Calculated properties

Q: What does PET-OMat-S (machine-learned potential) give for Sr2Cd3ZnGa4 (P-4m2)?
A: The volume is 24.0 Å³ per atom.

Q: What does HSE06+BSE give for the lithium cadmium nitride Li4CdN2 (C2/m) (biaxially strained by +1.2% in the (0001) plane)?
A: The median energy of the optical transitions is 4.192 eV.